Calculated properties

Calculations on the (001) surface of Fe2Se3S (Pm) (ending in Se over Fe and Se) with r2SCAN yield a work function φ of 4.99 eV.